samarium oxymolybdate [C2/c] was studied in DFT-r2SCAN, where its κ<sub>L</sub> along the highest-κ direction at room temperature (r2SCAN, BTE) equals 3.32 W/(m·K).
the (11-20) gallium telluride surface [R3m] was studied in r²SCAN+D4, where its surface energy equals 0.67 J/m².
InNaK<sub>2</sub>Sb<sub>2</sub> [Cmce] was studied in DFT-HSE06, where its calculated VBM–CBM gap equals 1.20 eV.
Within DFT-HSE06, K<sub>2</sub>TeOF<sub>4</sub> [Cmcm] is found to have a calculated lowest direct bandgap of 6.55 eV.
Within the Boltzmann equation for a metal (r²SCAN, scaled by Ziman's formula, with PBEsol's spin-orbit correction), full-Heusler Pd<sub>2</sub>MgSb is found to have a Ziman resistivity ρ<sub>e</sub>-ph at T = 77 K (r²SCAN plus SOC correction, if any) of 7.22 μΩ·cm.
Within DFT-PBEsol, inverse perovskite AlTi<sub>3</sub>N is found to have a calculated density of 4.49 g/cm^3, a decomposition energy ΔE<sub>d</sub> (compound minus competing phases) of 32 meV per atom and an electronic density of states at the Fermi level N(E<sub>F</sub>) of 0.78 per eV per atom.
hexagonal La2O3 [P-3m1] (element: O) was studied in HSE06, with a core hole and no reference, where its average O 1s core-electron binding energy (CEBE) computed with a core hole in HSE06 equals 525.82 eV.
Within r²SCANh, WSb<sub>14</sub>O<sub>24</sub> [P1] is found to have a calculated VBM–CBM gap of 3.94 eV.
the (012) CuGd<sub>3</sub>O<sub>6</sub> surface [P-1] was studied in DFT-r2SCAN, where its surface energy equals 1.19 J/m².
Within DFT-r2SCAN, RuPt3 [P4/nmm] is found to have a volume of 14.8 A^3/atom.
Ca<sub>2</sub>CN<sub>2</sub>F<sub>2</sub> [P-3m1] was studied in r²SCAN+rVV10, where its elastic shear modulus equals 16 GPa and its modulus of elasticity equals 45 GPa.
TiBaSi<sub>3</sub>O<sub>9</sub> [P-6c2] was studied in G0W0 from r²SCAN, before the exciton, where its calculated E<sub>g</sub> (G0W0, no excitonic correction) equals 6.21 eV.